Computed values

CuFeI4 (space group I-4) by r²SCAN+U+rVV10 shifted to the HSE06 gap → refractive index at 589 nm (across c) 3.01, refractive index at 589 nm (along c) 4.39
Cs2Ag2CdCl6 (space group R-3m) by r²SCAN+rVV10 shifted to the HSE06 gap → refractive index at 589 nm (across c) 1.84, refractive index at 589 nm (along c) 1.79